{"compound": "BPO₄", "space_group": "C222₁", "method": "r2SCAN0", "calculated minimum direct band gap [eV]": 10.30, "density [g/cc]": 2.89, "energy relative to competing phases [meV per atom]": 16, "expt.": "BPO4 (tetragonal, I-4): density = 2.807 g/cm³ (X-ray density, hydrothermally grown)"}
{"compound": "RbNaCoMnSe₃", "space_group": "Cm", "method": "r2SCAN", "calculated bandgap [eV]": 0.7}
{"compound": "Fe9Ni2Ir5", "space_group": "P4/mmm", "method": "r2SCAN", "shear elastic modulus [GPa]": 80, "E-modulus [GPa]": 214}
{"compound": "Ti₃VN₄", "space_group": "P6₃/mmc", "system": "NSP calculation", "method": "r2SCAN", "bulk modulus B [GPa]": 304}
{"compound": "GaO", "space_group": "Pnnm", "system": "no spin", "method": "r2SCAN+U", "atomic volume [Å3/atom]": 15}
{"compound": "BaFe₂TiO₆", "space_group": "R3m", "method": "r2SCAN+U", "atomic volume [Å3/atom]": 12}
{"compound": "Mn2AlO2F3", "space_group": "Cm", "method": "r2SCAN+U", "ΔHf [eV per atom]": -2.9}
{"compound": "W₃CrPt₈", "space_group": "Pmmm", "method": "r2SCAN", "energy relative to competing phases [meV per atom]": 12, "D(EF) [per eV per atom]": 0.57}
{"compound": "YScF₆", "space_group": "P2₁/m", "method": "r2SCAN", "atomic volume [Å3/atom]": 11}
{"compound": "Ba₃Nb₂Re₂O₁₂", "space_group": "Pn3̄m", "method": "HSE06", "remark": "the magnetic order is undecided", "maximum local magnetic moment [Bohr magnetons]": 1.34, "saturation magnetisation μ_0M_s [T]": 0.00, "E(lowest non-FM order) − E(FM) [meV per magnetic atom]": -158}
{"compound": "ZnSb2Te4", "space_group": "Fd-3m", "method": "HSEsol", "remark": "the crystal is unstable", "−ΔE_rxn for O₂ uptake [eV per molecule]": 4.95}
{"compound": "Mg₂Ti", "space_group": "P3̄m1", "method": "optB86b-vdW", "atomic volume [Å3/atom]": 20}
{"compound": "K₃Mn₅Al₂TiO₁₆", "space_group": "P1̄", "method": "r2SCAN+rVV10", "bulk modulus B [GPa]": 104}
{"compound": "SrIn₂Ge₆As₂", "space_group": "P3̄m1", "system": "(101̄2) surface plane", "method": "r2SCAN", "surface formation energy [J/m2]": 0.8}
{"compound": "Mn₇CrO₈", "space_group": "P4₂/mmc", "method": "r2SCAN+U", "density [g/cc]": 4.50, "energy relative to competing phases [meV per atom]": 48}
{"compound": "Ca₃HfAu₄InBi₃", "space_group": "P4̄3m", "method": "r2SCAN", "atomic volume [Å3/atom]": 26}
{"compound": "K₂HgZnH₄", "space_group": "I4̄2m", "method": "r2SCAN", "net magnetic moment μ [Bohr magnetons per atom]": 0.0}
{"compound": "ScPtGe₂As₅", "space_group": "P1̄", "method": "r2SCAN+rVV10", "atomic volume [Å3/atom]": 22}
{"compound": "CaMnO(AsO4)", "space_group": "C2/c", "method": "r2SCAN", "altermagnetic (AM) stabilisation energy ΔE = min(E_non-AM) − min(EAM) [meV per magnetic atom]": -4.2}
{"compound": "SO", "space_group": "P1", "method": "r2SCAN+rVV10", "net magnetic moment μ [Bohr magnetons per atom]": 0.0}
{"compound": "BaMgWO₅", "space_group": "P2₁/c", "method": "r2SCAN", "atomic volume [Å3/atom]": 15}
{"compound": "CaMn2N2", "space_group": "P-3m1", "method": "r2SCAN", "shear elastic modulus [GPa]": 73, "E-modulus [GPa]": 182}
{"compound": "Na2VMnH6", "space_group": "Fm-3m", "method": "r2SCAN", "atomic volume [Å3/atom]": 10}
{"compound": "BaHfTe₂", "space_group": "Pm", "method": "r2SCAN", "atomic volume [Å3/atom]": 37}